Calculated properties

At the HISS level, Y8GaGe3Te4 [No. 166] shows a density of states within about 0.4 eV of the Fermi level of 0.285 states/eV per atom.
At the HSE06 hybrid DFT level, a neutral Ge-on-As antisite (5-fold site) in Sr2Cu4GeAs3 [P-4m2] (30-atom cell) shows a density of states within about 0.4 eV of the Fermi level of 0.263 states/eV per atom.
According to HSE06+SOC, neutral Te on the Bi site (Te(Bi)) in a sheet of SiBiTe3 (30-atom cell) (remark: doubtful) has an ionization potential of 4.7 eV.
At the optB86b-vdW level, the Al2BP2As(100) surface [No. 119] (7.3 Å film) (remark: doubtful: it includes the strain energy of another functional's geometry) shows a surface energy of 0.9 J/m2.
At the DFT-LDA level, a two-dimensional crystal of MgSn4ZnO6 [No. 8] (1 layer) (remark: doubtful) shows an electron affinity of 3.0 eV.
According to HSE06 hybrid DFT, an In-on-Zn substitution (In(Zn)) (9-fold site) in LaRh2Zn5 [No. 71] (1 in 20) has a density of states within about 0.4 eV of the Fermi level of 0.385 states/eV per atom.
At the r2SCAN+rVV10 level, the (100) surface of PtGaSi [P4/nmm] (10.3 Å film) shows a work function of 4.8 eV.
At the HSE06 hybrid DFT level, the TaZn8(100) surface [No. 139] (8.2 Å film) shows a work function of 4.1 eV.
According to HSEsol, Ba2TaNbO6 [Fm-3m] has a calculated band gap of 0.0 eV.
According to r2SCAN+SOC, a neutral La vacancy (site 2 of 4) in La9AlSn2 [P4/mmm] (24-atom cell) has a density of states within about 0.4 eV of the Fermi level of 1.148 states/eV per atom.
At the r2SCAN meta-GGA level, the (110) surface of Ba2MgSO6 [Fm-3m] (8.2 Å film) shows an electron affinity of 3.5 eV.
At the r2SCAN meta-GGA level, SrPdIn [No. 62] shows a formation energy of -0.7 eV/atom.
At the DFT (PBEsol) level, the (10-10) surface of ErNiAl [P-62m] (6.0 Å film) shows a magnetic moment of 0.8 μB/atom.
At the optB88-vdW level, W substituting for Zn in orthorhombic ZnGeN2 [Pna21] (1 in 8) (remark: doubtful: it includes the strain energy of another functional's geometry) shows a substitution energy of 4.8 eV.
According to HSE06 hybrid DFT, Cd substituting for Al in AlVO4 [F-43m] (1 in 8) (remark: doubtful: it includes the strain energy of another functional's geometry) has a substitution energy of 8.0 eV.
At the PBEsol+D3(BJ) level, a two-dimensional crystal of Mg2SeI2 [No. 164] (2 layers) shows an ionization potential of 6.2 eV.